crystal, space group, system, method, remark, result
Y2Na2S2TeSe, "Amm2, #38", -, DFT-PBEsol, doubtful, mean electronic relative permittivity 7.210; long-wavelength refractive index (mean over directions) 2.685
MgPb2HgTe4, "Pm, #6", -, HISS, -, theoretical band gap 1.1 eV
In2Ga2SbN5, R3m, -, DFT-r2SCAN, -, formation energy 0.0 eV/atom
PdGaSn, "F-43m, #216", on the lattice of PdAlSn, DFT-PBEsol, -, theoretical band gap 0.0 eV
Cs2PbBr4, C2/m, -1% biaxial strain in the (010) plane, PET-OMat-S (machine-learned potential), -, volume 42 Å³/atom
Zr3Ir2AgAl3, "P-62m, #189", -, DFT-HSE06, doubtful: it includes the strain energy of another functional's geometry, formation energy -0.8 eV/atom
Ga2SSe2, "Cm, #8", -, DFT (LDA), -, volume 22 Å³/atom
RhCu2In, I-4m2, -, DFT-PBEsol, -, formation energy -0.1 eV/atom
ZnGe2, Fm-3m, -, DFT-PBEsol, "doubtful: the k-mesh, or the interpolation on it, may be too coarse", density of states within about 0.2 eV of the Fermi level 0.188 states/eV per atom; mean Fermi velocity 6.330 10⁵ m/s
SrCdOTe, "P63mc, #186", -, HISS, -, bulk modulus 48 GPa
Sr2ThCu2S5, "C2/m, #12", -, r2SCAN+D4, -, formation energy -1.8 eV/atom
Ba3As2, P-3m1, -, DFT-PBEsol, without LO-TO splitting, highest zone-center phonon 134 cm-1
CaMgTe2, R-3m, -, PET-OMAD-S (machine-learned potential), -, lowest optical phonon at the zone centre (negative if imaginary) 83.32 cm⁻¹; mean lattice thermal conductivity at 300 K 4.154 W/(m K); lattice thermal conductivity across the c axis at 300 K 3.931 W/(m K); lattice thermal conductivity along the c axis at 300 K 4.600 W/(m K); mean lattice thermal conductivity at 300 K with a single isotope of each element 4.247 W/(m K)
BaSrMg3O5, "Imm2, #44", -, DFT-r2SCAN, -, mean distance from Ba to its 8 nearest neighbours 2.767 Å
AlAuOSe, "Cmme, #67", -, r2SCAN+SOC, -, density of states within about 0.2 eV of the Fermi level 0.117 states/eV per atom
ordered Ga0.5Al0.5N, "R3m, #160", +1.2% biaxial strain in the (0001) plane, DD-r2SCANH, -, theoretical smallest direct gap 4.359 eV
CuRh2Al4, "Cmmm, #65", -, DFT-r2SCAN, -, formation energy -0.8 eV/atom
titanium(IV) nitride, "R-3m, #166", -, r2SCAN0, -, theoretical smallest direct gap 1.479 eV
Cs3Au2I, "Immm, #71", -, DFT-PBEsol, -, volume 49 Å³/atom
Cs2ZrBr3Cl3, "P1, #1", -, DFT-PBEsol, -, static dielectric constant 9
HfMo5Ge2, "P-4m2, #115", -, DFT-PBEsol, -, resistivity at 300 K 28 μΩ cm
CsK2RhCl6, "R-3, #148", at 6 GPa, SevenNet-0 (machine-learned potential), -, volume 25 Å³/atom
InGaAl3P5, "Imm2, #44", -0.5% biaxial strain in the (001) plane, DFT-r2SCAN, -, longest distance from P to its first shell of neighbours 2.519 Å; strain normal to the (001) plane 0.489 %
PtSnSeS2, "C2/m, #12", -, r2SCAN+rVV10, -, mean distance from the Pt site to its 4 nearest neighbours 2.396 Å